Simulation summary

| Crystal | Symmetry | System | Theory | Remark | Result |
|---|---|---|---|---|---|
| Ra2PbTeO6 | Fm-3m, cubic | - | PBEsol | - | theoretical band gap 1.58 eV |
| Ag2Te2S | C2/m, monoclinic | - | PET-OMAD-S (machine-learned potential) | - | formation energy 0.04 eV per atom |
| Ba2Mg2ScBi4 | C2/m, monoclinic | - | r²SCAN | - | shortest distance between two atoms 2.868 Å |
| La4PdAg3 | P4/mmm | - | HSE06 | - | density of states within about 0.2 eV of the Fermi level 0.762 states/eV per atom |
| TaRh2Zn | I4/mmm, tetragonal | (100) facet, thickness t = 4.1 Å | HSE06 | - | theoretical band gap 0.00 eV |
| Sc6ZnSe5 | C2/m, monoclinic | neutral point defect Vac(Sc) (site 2 of 2), cell size N_atoms = 36 | r²SCAN | - | density of states within about 0.4 eV of the Fermi level 0.393 states/eV per atom |
| Ca2AgIn | Fm-3m | neutral Ag-on-In antisite, 32-atom cell, from the pure elements | LDA | doubtful: it includes the strain energy of another functional's geometry | formation energy 0.65 eV |
| VPd3 | Pm-3m, cubic | (111) facet, thickness t = 6.6 Å | r2SCAN+rVV10 | - | net magnetic moment 0.49 μB per atom |
| ScAgZnAl | F-43m, cubic | (110) facet, thickness t = 4.5 Å | HSE06 | - | work function 4.08 eV |
| Pb3Sn3SeTe5 | P2/m, monoclinic | - | HSE06 | - | theoretical band gap 0.15 eV |
| Hf2VSi2Ge | Cmmm, orthorhombic | - | PBEsol | - | density of states within about 0.4 eV of the Fermi level 0.760 states/eV per atom |
| Sc4AsTe3 | Cmmm, orthorhombic | point defect Si(As), 1-in-4 replacement | PET-OMat-S (machine-learned potential) | - | substitution energy 1.03 eV |